At the HSE06 hybrid DFT level, Sc3Te2Se in P-3m1 (-1.5% uniaxial strain along [0001]) shows a theoretical VBM–CBM gap of 0.0 eV.
At the PBEsol+SOC level, PdAu5 in R32 shows a theoretical VBM–CBM gap of 0.0 eV.
According to HSEsol, AgPdHf2 in Fm-3m has a theoretical VBM–CBM gap of 0.0 eV.
According to HSE06 hybrid DFT, RhCaTlI6 in P312 has a theoretical VBM–CBM gap of 2.0 eV.
At the r2SCAN meta-GGA level, SrCaLi2Sn2 in P-3m1 shows a theoretical VBM–CBM gap of 0.0 eV.
At the HSE06 hybrid DFT level, Fe5Mn3 in R32 shows a theoretical VBM–CBM gap of 0.0 eV.
At the HSE06 hybrid DFT level, Mo3TiSe2Te6 in P3m1 ([1-100] axis strained uniaxially by +1%) shows a theoretical VBM–CBM gap of 0.0 eV.
At the revM06 level, Mg2C in Fm-3m shows a theoretical VBM–CBM gap of 2.9 eV.
According to HSE06+D3, 1T-SnSe2 has a theoretical VBM–CBM gap of 1.5 eV. Experimentally, it has a band gap of 1.0 eV (n-type).
According to HSE06 hybrid DFT, Fe2TiZr in P4/mmm has a theoretical VBM–CBM gap of 0.0 eV.
According to r2SCAN meta-GGA, VAlNaO4 in I-4 has a theoretical VBM–CBM gap of 0.4 eV.
At the DFT (PBEsol) level, BaAgIn6 in P4/mmm shows a theoretical VBM–CBM gap of 0.0 eV.
According to vdW-DF2, NaGeCl3 in R3c (biaxially strained by +1.5% in the (0001) plane) has a theoretical VBM–CBM gap of 3.0 eV.
According to HSE06 hybrid DFT, CrMgBa2O6 in Fm-3m has a theoretical VBM–CBM gap of 1.7 eV.
At the HSE06 hybrid DFT level, GaBN2 in P-4m2 shows a theoretical VBM–CBM gap of 4.4 eV.
According to DFT-LDA, RuPt in Pmma (on the lattice of FePt) has a theoretical VBM–CBM gap of 0.0 eV.
According to HSE06 hybrid DFT, W2VNb in Fm-3m has a theoretical VBM–CBM gap of 0.0 eV.
At the HSE06 hybrid DFT level, In3PdLa in I4mm shows a theoretical VBM–CBM gap of 0.0 eV.
According to DFT-LDA, Ge2Si5C in Pmm2 has a theoretical VBM–CBM gap of 0.0 eV.
At the r2SCAN0 level, Rb2Ag2SeTe in P-6m2 shows a theoretical VBM–CBM gap of 1.7 eV.
At the DD-r2SCANH level, ZrCdAg2S4 in I-42m (biaxially strained by -1.5% in the (100) plane) shows a theoretical VBM–CBM gap of 2.7 eV.
At the DFT-LDA level, rock-salt PbSe in Fm-3m shows a theoretical VBM–CBM gap of 0.3 eV. When it is measured, the band gap is 0.26 eV (halite, 298 K).
At the HSE06 hybrid DFT level, LuLiSeTe in P3m1 shows a theoretical VBM–CBM gap of 2.5 eV.
At the HSE06 hybrid DFT level, ZnRu3V2 in P4/mmm ([001] axis strained uniaxially by -0.8%) shows a theoretical VBM–CBM gap of 0.0 eV.